DFT results

## V4W4Mo [I4/mmm, #139]
DFT (r2SCAN) results
resistivity times mean free path along worst axis: 8.80 ×10⁻¹⁶ Ω m²

## BaLa3Ru [Amm2, #38]
DFT (r2SCAN) results
resistivity times mean free path along worst axis: 45.1 ×10⁻¹⁶ Ω m²
spin polarisation of current: -18 %

## RaSrAs6 [Cm, #8]
r2SCAN+rVV10 results
resistivity times mean free path along worst axis: 966 ×10⁻¹⁶ Ω m²

## Sr2InBiP [P21/m]
r2SCAN+rVV10 results
resistivity times mean free path along worst axis: 80.0 ×10⁻¹⁶ Ω m²

## Ta2Cr3Ge [R-3m, #166]
DFT (r2SCAN) results
resistivity times mean free path along worst axis: 25.2 ×10⁻¹⁶ Ω m²

## Ti2FeRh [P4/mmm, #123]
DFT (r2SCAN) results
resistivity times mean free path along worst axis: 12.5 ×10⁻¹⁶ Ω m²
spin polarisation of current: 29 %

## NdMo6Se8 [R-3]
DFT (r2SCAN) results
resistivity times mean free path along worst axis: 96.4 ×10⁻¹⁶ Ω m²

## Hf2TaPd [P4/mmm, #123]
DFT (r2SCAN) results
resistivity times mean free path along worst axis: 18.6 ×10⁻¹⁶ Ω m²

## CuNiInF6 [P-31c, #163]
r2SCAN+U results
resistivity times mean free path along worst axis: 266 ×10⁻¹⁶ Ω m²

## ZrCu2 [I4/mmm, #139]
DFT (r2SCAN) results
resistivity times mean free path along worst axis: 67.2 ×10⁻¹⁶ Ω m²

## Y3Mg3CuAg2 [P-62m, #189]
DFT (r2SCAN) results
resistivity times mean free path along worst axis: 22.8 ×10⁻¹⁶ Ω m²

## MgZrZn2 [P4/mmm, #123]
DFT (r2SCAN) results
resistivity times mean free path along worst axis: 22.3 ×10⁻¹⁶ Ω m²